Calculated properties

MgO, C interstitial (Cᵢ), charge +4, no free-carrier scattering, 1e20 defects/cm³; PBEsol (partly with r2SCAN force constants) + T-matrix and Boltzmann transport (remark: the same calculation in r2SCAN missed its lab check on dopants that give free carriers; the defect's scattering is probably a little low); average inverse relaxation time for phonon-defect scattering at 2 THz (force-constant change ΔK only): 14 ns⁻¹; average inverse relaxation time for phonon-defect scattering at 3 THz (force-constant change ΔK only): 56 ns⁻¹; average inverse relaxation time for phonon-defect scattering at 4 THz (force-constant change ΔK only): 200 ns⁻¹; average inverse relaxation time for phonon-defect scattering at 6 THz (force-constant change ΔK only): 260 ns⁻¹; average inverse relaxation time for phonon-defect scattering at 8 THz (force-constant change ΔK only): 310 ns⁻¹; average inverse relaxation time for phonon-defect scattering at 12 THz (force-constant change ΔK only): 380 ns⁻¹
wurtzite GaN in P63mc, Co on Ga's site, charge +2, no free-carrier scattering, 1e20 defects/cm³; HSE06 (partly with r2SCAN force constants) + T-matrix and Boltzmann transport (remark: the same calculation in r2SCAN missed its lab check on dopants that give free carriers; the defect's scattering is probably a little low; the change in the bonds probably reaches beyond the atoms calculated; from a small supercell, whose images affect the defect strongly); average inverse relaxation time for phonon-defect scattering at 1 THz (force-constant change ΔK only): 0.0091 ns⁻¹; average inverse relaxation time for phonon-defect scattering at 1.5 THz (force-constant change ΔK only): 0.059 ns⁻¹; average inverse relaxation time for phonon-defect scattering at 2 THz (force-constant change ΔK only): 0.24 ns⁻¹; average inverse relaxation time for phonon-defect scattering at 3 THz (force-constant change ΔK only): 2.0 ns⁻¹; average inverse relaxation time for phonon-defect scattering at 4 THz (force-constant change ΔK only): 11 ns⁻¹; average inverse relaxation time for phonon-defect scattering at 6 THz (force-constant change ΔK only): 52 ns⁻¹
AlN, Ag on the Al site (Ag_Al), charge +1, 3 unpaired electrons, no free-carrier scattering, 1e20 defects/cm³; PBEsol (partly with r2SCAN force constants) + T-matrix and Boltzmann transport (remark: the same calculation in r2SCAN missed its lab check on dopants that give free carriers; the defect's scattering is probably a little low; leaves out scattering by the defect's spin or reorientation; from a small supercell, whose images affect the defect strongly); average inverse relaxation time for phonon-defect scattering at 2 THz (force-constant change ΔK only): 0.69 ns⁻¹; average inverse relaxation time for phonon-defect scattering at 3 THz (force-constant change ΔK only): 4.2 ns⁻¹; average inverse relaxation time for phonon-defect scattering at 4 THz (force-constant change ΔK only): 21 ns⁻¹; average inverse relaxation time for phonon-defect scattering at 6 THz (force-constant change ΔK only): 160 ns⁻¹; average inverse relaxation time for phonon-defect scattering at 8 THz (force-constant change ΔK only): 110 ns⁻¹; average inverse relaxation time for phonon-defect scattering at 12 THz (force-constant change ΔK only): 94 ns⁻¹
ZnInGaO₄ in R3m, No. 160, Be on the Ga site (Be_Ga), ordered model, charge -1, no free-carrier scattering, 1e20 defects/cm³; HSE06 (partly with r2SCAN force constants) + T-matrix and Boltzmann transport (remark: the same calculation in r2SCAN missed its lab check on dopants that give free carriers; the defect's scattering is probably a little low; the real, disordered material conducts heat much less well); average inverse relaxation time for phonon-defect scattering at 0.5 THz (force-constant change ΔK only): 0.018 ns⁻¹; average inverse relaxation time for phonon-defect scattering at 1.5 THz (force-constant change ΔK only): 1.5 ns⁻¹
GaAs, Ni on the Ga site (Ni_Ga), neutral, 3 unpaired electrons, 1e20 defects/cm³; PBEsol (partly with r2SCAN force constants) + T-matrix and Boltzmann transport (remark: the same calculation in r2SCAN missed its lab check; leaves out scattering by the defect's spin or reorientation; from a small supercell, whose images affect the defect strongly; sensitive to a small gap between the defect's levels); average inverse relaxation time for phonon-defect scattering at 0.5 THz (force-constant change ΔK only): 0.041 ns⁻¹; average inverse relaxation time for phonon-defect scattering at 1 THz (force-constant change ΔK only): 0.76 ns⁻¹; average inverse relaxation time for phonon-defect scattering at 1.5 THz (force-constant change ΔK only): 4.7 ns⁻¹; average inverse relaxation time for phonon-defect scattering at 2 THz (force-constant change ΔK only): 17 ns⁻¹; average inverse relaxation time for phonon-defect scattering at 3 THz (force-constant change ΔK only): 33 ns⁻¹; average inverse relaxation time for phonon-defect scattering at 4 THz (force-constant change ΔK only): 6.5 ns⁻¹
monoclinic HfO2 in P21/c, interstitial F, charge -1, no free-carrier scattering, 1e20 defects/cm³; PBEsol (partly with r2SCAN force constants) + T-matrix and Boltzmann transport (remark: the same calculation in r2SCAN missed its lab check on dopants that give free carriers; the defect's scattering is probably a little low; the host's anharmonic force constants fit less well than usual); average inverse relaxation time for phonon-defect scattering at 1.5 THz (force-constant change ΔK only): 9.3 ns⁻¹; average inverse relaxation time for phonon-defect scattering at 2 THz (force-constant change ΔK only): 43 ns⁻¹; average inverse relaxation time for phonon-defect scattering at 3 THz (force-constant change ΔK only): 44 ns⁻¹; average inverse relaxation time for phonon-defect scattering at 4 THz (force-constant change ΔK only): 48 ns⁻¹; average inverse relaxation time for phonon-defect scattering at 6 THz (force-constant change ΔK only): 86 ns⁻¹; average inverse relaxation time for phonon-defect scattering at 8 THz (force-constant change ΔK only): 110 ns⁻¹